| Formula | Space group | System | Functional | Average volume per atom [A^3/atom] |
|---|---|---|---|---|
| Ca2VO3 | Immm | -0.8% uniaxial strain along [010] | r²SCAN | 12.2 |
| Ti3Mo | Immm | - | r2SCAN+SOC | 16.6 |
| Cu$_{2}$In$_{4}$SbAsTe$_{4}$ | C222 | - | r2SCAN+SOC | 30.9 |
| ordered Ta$_{0.5}$Nb$_{0.5}$V$_{2}$ | F$\bar{4}$3m | - | HSE12s | 14.7 |